DFT results

With r²SCAN, we obtain for Y$_{4}$AsTe$_{3}$ (100) (I4/mmm, #139) (film thickness 15.0 Å) a density of states within about 0.2 eV of the Fermi level of 0.440 states/eV per atom.
Calculations on perovskite YVO$_{3}$ (100) (Pnma, #62) (film thickness 11.2 Å) with GGA-PBEsol yield a density of states within about 0.2 eV of the Fermi level of 0.502 states/eV per atom, a spin polarisation near the Fermi level of 99.98 % and a largest spin moment on one atom of 1.521 μB.
Calculations on Ti$_{5}$Si (10$\bar{1}$0) (R32, #155) (film thickness 8.6 Å) with DFT-LDA yield a density of states within about 0.2 eV of the Fermi level of 1.285 states/eV per atom.
Calculations on the (110) surface of PtGe2 (Fm-3m) (10.6 Å film) with r2SCAN+SOC yield a density of states within about 0.2 eV of the Fermi level of 0.317 states/eV per atom.
Calculations on the (010) surface of La2PtGa (P21/m) (10.8 Å film) with r²SCAN yield a density of states within about 0.2 eV of the Fermi level of 0.855 states/eV per atom.
Calculations on a (11$\bar{2}$0)-oriented film of Ni$_{2}$Ga$_{2}$Al (ca. 8 Å thick, in the ordered crystal's own setting, outermost Al sites occupied by Si) with GGA-PBEsol yield a density of states within about 0.2 eV of the Fermi level of 0.425 states/eV per atom.
Calculations on IrCo$_{2}$ (C2/m, #12) with r²SCAN yield a density of states within about 0.2 eV of the Fermi level of 0.729 states/eV per atom, a spin polarisation near the Fermi level of -52.49 % and a largest spin moment on one atom of 1.998 μB.
With r²SCAN, we obtain for SrGaN (100) (P4/nmm, #129) (film thickness 9.4 Å) a density of states within about 0.2 eV of the Fermi level of 0.246 states/eV per atom.